According to phonons alone in PBEsol, at 300 K, tetragonal Li-Al compound LiAl2 (I4/mmm) has a mean free path of electrons at 300 K of 14.6 nm.
At the phonons alone in PBEsol, at 300 K level, NaIr2Si2 (I4/mmm) shows a mean free path of electrons at 300 K of 6.7 nm.
According to phonons alone in PBEsol, at 300 K, Sc2TiSb3 (R-3m) has a mean free path of electrons at 300 K of 6.4 nm.
According to phonons alone in PBEsol, at 300 K, tetragonal Mg-Ag compound MgAg7 (P4/mmm) has a mean free path of electrons at 300 K of 37.8 nm.
At the phonons alone in PBEsol, at 300 K level, cubic nickel beryllide (Pm-3m) shows a mean free path of electrons at 300 K of 15.9 nm.
According to phonons alone in PBEsol, at 300 K, cubic Li-Ag-Ga compound Li2AgGa (F-43m) has a mean free path of electrons at 300 K of 11.7 nm.
At the phonons alone in PBEsol, at 300 K level, rhombohedral Li2PtP (lithium platinum phosphide) (R3m) shows a mean free path of electrons at 300 K of 6.5 nm.
According to phonons alone in PBEsol, at 300 K, hexagonal Zr-Ag-Bi compound Zr6AgBi2 (P-62m) has a mean free path of electrons at 300 K of 3.0 nm.
At the phonons alone in r2SCAN, at 300 K level, tetragonal CaCo2Si2 (calcium cobalt silicide) (I4/mmm) shows a mean free path of electrons at 300 K of 14.6 nm.
According to phonons alone in PBEsol, at 300 K, L10 PtCd has a mean free path of electrons at 300 K of 32.5 nm.
According to phonons alone in PBEsol, at 300 K, cubic Li2AuGe (lithium gold germanide) (F-43m) has a mean free path of electrons at 300 K of 9.2 nm.
According to phonons alone in r2SCAN, at 300 K, hexagonal La-Cu-Sn compound LaCuSn (P63/mmc) has a mean free path of electrons at 300 K of 22.5 nm.